Calculated properties

RbNaBe2P2 (space group P4mm) | HSE06 | computed lowest direct band-gap energy E$_{dir}$: 1.461 eV
rock salt SrO, +0.8% biaxial strain in the (001) plane | LDA | computed lowest direct band-gap energy E$_{dir}$: 3.163 eV [lab value: unstrained SrO (NaCl type, Fm-3m): smallest direct gap = 5.79 eV (single crystal, 2 K, direct gap at X point)]
YTeBr (space group Pmmn), +2% biaxial strain in the (001) plane | DD-RSH-CAM | computed lowest direct band-gap energy E$_{dir}$: 2.917 eV
InCdF$_3$ (space group No. 221) | AM05 | computed lowest direct band-gap energy E$_{dir}$: 3.312 eV